First-principles data

HSE06+SOC run on AlGaAs (Al content 12.5%)–InGaAs (In content 6.25%) heterointerface, coherently strained to (001)-oriented GaAs finished: conduction band offset of In0.0625Ga0.9375As with respect to Al0.125Ga0.875As = -0.143 eV, valence band offset of Al0.125Ga0.875As with respect to In0.0625Ga0.9375As = -0.104 eV, calculated E_g(Al0.125Ga0.875As) = 1.439 eV, calculated E_g(In0.0625Ga0.9375As) = 1.191 eV